First-principles data

We ran GW (G0W0@r2SCAN) on K2Te3 in Immm, no. 71 (start: r²SCAN) and found that its theoretical band gap is 1.34 eV. We ran DD-r2SCANH on AlCF4MgN2Na in Pnma, no. 62 and found that its theoretical band gap is 8.37 eV. We ran HSE06 on Br2O6Zn in P3, no. 143 and found that its theoretical band gap is 5.37 eV. We ran HSE06 on InS in P42/m, no. 84 and found that its theoretical band gap is 1.50 eV. Experimentally, InS (β, orthorhombic, Pnnm) has a band gap of 2.07 eV (indirect). We ran HSE06 on F6Hg3Si in P2/m, no. 10 and found that its theoretical band gap is 1.47 eV. When ThSe in Cmcm is calculated with r²SCAN, the theoretical band gap is 0.00 eV. When ThSe (Fm-3m) is measured, the band gap is 0 eV (a metal, no gap). We ran HSE06 on pyrochlore-type La2O7Zr2 and found that its theoretical band gap is 5.60 eV. When BaAg2Tl in Pmma is calculated with PBEsol, the theoretical band gap is 0.00 eV. We ran HSE06 on BeCu2I4 in I-42m, no. 121 and found that its theoretical band gap is 3.78 eV. When BaCdSiTe4 in I-4, no. 82 is calculated with DD-RSH-CAM with spin-orbit coupling, the theoretical band gap is 1.30 eV. When HfRaS3 in P63/mmc, no. 194 is calculated with HSE06, the theoretical band gap is 1.08 eV. When H6MgTh in R-3m, no. 166 is calculated with r2SCAN+rVV10, the theoretical band gap is 2.99 eV.